Q: What does BEEF-vdW give for chlorine incorporated on the selenium sublattice (Cl_Se) in ordered ScSe0.2S0.8 [R-3m, no. 166] (1 in 4)?
A: The mean density of states in a window of roughly ±0.4 eV centred on EF is 0.577 states/eV per atom.

Q: What does DFT (PBEsol) give for GaAlZr12O2 [R-3, no. 148]?
A: The mean density of states in a window of roughly ±0.4 eV centred on EF is 0.917 states/eV per atom and the alloy formation enthalpy from the R-3 parent compounds Zr6AlO and Zr6GaO is 0.221 meV atom⁻¹.

Task: estimate the hybrid DFT (HSE06) result for Zn2IrCa [Cmcm, no. 63].
Answer: mean density of states in a window of roughly ±0.4 eV centred on EF 0.365 states/eV per atom and frequency of the highest optical mode at Γ in the computed cell 207.5 1/cm

Q: What does DFT (PBEsol) give for SnInTi [P21/m, no. 11]?
A: The mean density of states in a window of roughly ±0.4 eV centred on EF is 0.598 states/eV per atom.

Task: estimate the DFT (PBEsol) result for iron incorporated on the platinum sublattice (Fe_Pt) in L12 Cu3Pt (25% Fe).
Answer: mean density of states in a window of roughly ±0.4 eV centred on EF 0.543 states/eV per atom, electron spin polarization in an energy window around EF -41.48 %, net spin magnetisation per cell 3.202 μ_B and largest atomic spin magnetic moment 2.885 μ_B

Q: What does hybrid DFT (HSE06) give for selenium incorporated on the oxygen sublattice (Se_O) (site 3 of 3) in SnLa3O3 [P-1, no. 2] (1 in 12) (remark: doubtful)?
A: The mean density of states in a window of roughly ±0.4 eV centred on EF is 0.158 states/eV per atom.

Task: estimate the OFR2 result for a neutral silver antisite on the barium site (Ag_Ba) in AuAgBa2Sb2 [P-6m2, no. 187] (24-atom cell).
Answer: mean density of states in a window of roughly ±0.4 eV centred on EF 0.184 states/eV per atom

Task: estimate the HISS result for neutral carbon in an interstitial position (C_i) in Y6Si2PTe3 [C2/m, no. 12] (36-atom cell).
Answer: mean density of states in a window of roughly ±0.4 eV centred on EF 0.145 states/eV per atom

Q: What does DFT (PBEsol) give for Ca2Pt4ZnSn3 [C222]?
A: The mean density of states in a window of roughly ±0.4 eV centred on EF is 0.505 states/eV per atom.

Q: What does TM give for MoHfN2 [P-6m2, no. 187]?
A: The mean density of states in a window of roughly ±0.4 eV centred on EF is 0.451 states/eV per atom.

Task: estimate the DFT (PBEsol) result for Ba4LaRu3O12 [R-3m] (remark: not the ground state).
Answer: mean density of states in a window of roughly ±0.4 eV centred on EF 0.451 states/eV per atom, electron spin polarization in an energy window around EF -32.17 % and largest atomic spin magnetic moment 1.018 μ_B

Task: estimate the OFR2 result for hexagonal hafnium diboride.
Answer: mean density of states in a window of roughly ±0.4 eV centred on EF 0.099 states/eV per atom

Q: What does DFT (r2SCAN) give for Ir5VSc2B2 [P4/mbm, no. 127]?
A: The mean density of states in a window of roughly ±0.4 eV centred on EF is 0.334 states/eV per atom, the electron spin polarization in an energy window around EF is 51.18 % and the largest atomic spin magnetic moment is 1.194 μ_B.

Q: What does rVV10 give for CuPd2As [Fm-3m, no. 225]?
A: The mean density of states in a window of roughly ±0.4 eV centred on EF is 0.451 states/eV per atom.

Q: What does DFT (PBEsol) give for ZnLi3Ru2Zr6 [I4mm, no. 107]?
A: The mean density of states in a window of roughly ±0.4 eV centred on EF is 0.897 states/eV per atom, the Voigt–Reuss–Hill shear modulus is 37.67 GPa, the polycrystalline Young's modulus (Hill) is 99.80 GPa, the frequency of the highest optical mode at Γ in the computed cell is 420.3 1/cm, the alloy formation enthalpy from the P4/mmm parent compounds Zr3RuZn2 and Zr3RuLi2 is -17.00 meV atom⁻¹ and the VRH Poisson's ratio is 0.325.

Q: What does DFT (r2SCAN) give for HfTa4Si3 [I4/mcm]?
A: The mean density of states in a window of roughly ±0.4 eV centred on EF is 0.553 states/eV per atom.